Calculated properties

formula, space group, case, method, theoretical smallest direct gap [eV]
AsSeCl, C2/m, "freestanding sheet, 1-layer-thick film", EV93, 1.488